formula; case; theory; remark; energy of the solute at its most stable segregation site minus that on a substitutional site in bulk IrAl [eV]
tungsten atom replacing iridium at the Σ3 [11̄0](112) symmetric tilt grain boundary in IrAl of CsCl type; one solute atom per 0.88 nm²; RPBE; not checked against measurements; -0.24